crystal & method & remark & result \\
\hline
amorphous Si0.74Mg0.26O0.78N0.64 & r2SCAN meta-GGA & a learned potential made the glass & total dielectric constant (electronic + ionic) 7.99 \\
amorphous H32Si68 (ρ = 2.102 g/cm³) & r2SCAN+rVV10 & a learned potential made the glass & elastic modulus (E) 80.0 GPa; average number of nearest neighbors per atom 4.01; average bond length 2.333 Å; energy of formation ΔEf 0.203 eV/atom; calculated pressure 3.1 GPa \\
amorphous C24H5N25Si46 (ρ = 2.540 g/cm³) & r2SCAN with HSE06's shift & a learned potential made the glass; this method failed a lab check: refractive index & refractive index (633 nm) 2.415 \\
amorphous Si0.76Al0.24O1.39N0.33 & r2SCAN with HSE06's shift & a learned potential made the glass & calculated Tauc-plot optical bandgap 6.00 eV; refractive index (633 nm) 1.625 \\
amorphous SnO2–ZnO–SiO2–Ga2O3 (45.6 mol% SnO2, 37.3 mol% ZnO, 13.5 mol% SiO2, 3.6 mol% Ga2O3) & r2SCAN with HSE06's shift & a learned potential made the glass & refractive index (633 nm) 1.953 \\
amorphous As46Se9.2S44.8 (at.%) & r2SCAN+D3 & a learned potential made the glass & per-atom formation energy -0.0510 eV/atom \\
amorphous Ge33As14Sb15Se38 (at.%) & r2SCAN with HSE06's shift & a learned potential made the glass; this method failed a lab check: Tauc gap, between like materials & calculated Tauc-plot optical bandgap 0.730 eV \\
amorphous Fe72Hf16P12 (at.%) & r2SCAN meta-GGA & a learned potential made the glass & mass density (ρ) 9.012 g/cm3; average number of nearest neighbors per atom 12.2; average bond length 2.663 Å; energy of formation ΔEf -0.144 eV/atom \\
amorphous In60Ge28W12 oxide & r2SCAN+rVV10 & a learned potential made the glass & mass density (ρ) 6.098 g/cm3; elastic modulus (E) 82.8 GPa; average cation coordination 5.27; average bond length 2.031 Å; energy of formation ΔEf -1.85 eV/atom \\
amorphous Ga8Ge7Se85 (at.%) & r2SCAN+rVV10 & a learned potential made the glass & mass density (ρ) 4.285 g/cm3; elastic modulus (E) 14.9 GPa; average number of nearest neighbors per atom 2.35; average bond length 2.381 Å; energy of formation ΔEf -0.0954 eV/atom \\
amorphous In2O3-SnO2 (molar ratio 37:63) & r2SCAN meta-GGA & a learned potential made the glass & total dielectric constant (electronic + ionic) 16.4 \\
amorphous Ge36Ti22Nb6Te36 oxide & r2SCAN with HSE06's shift & a learned potential made the glass & calculated Tauc-plot optical bandgap 3.94 eV; refractive index (633 nm) 2.073 \\
amorphous Ge22Si12Te66 (at.%) & r2SCAN+D3 & a learned potential made the glass & per-atom formation energy 0.0378 eV/atom \\
amorphous As12Se88 (at.%) & r2SCAN with HSE06's shift & a learned potential made the glass; this method failed a lab check: Tauc gap, between like materials & calculated Tauc-plot optical bandgap 1.41 eV \\
amorphous Al2O3–B2O3–TiO2 (47.3 mol% Al2O3, 31.2 mol% B2O3, 21.4 mol% TiO2) & r2SCAN meta-GGA & a learned potential made the glass & total dielectric constant (electronic + ionic) 8.00 \\
amorphous In2O3–HfO2–SiO2 (49.3 mol% In2O3, 37.3 mol% HfO2, 13.4 mol% SiO2) & r2SCAN+rVV10 & a learned potential made the glass & mass density (ρ) 7.134 g/cm3; elastic modulus (E) 108 GPa; average cation coordination 5.65; average bond length 2.109 Å; energy of formation ΔEf -2.43 eV/atom \\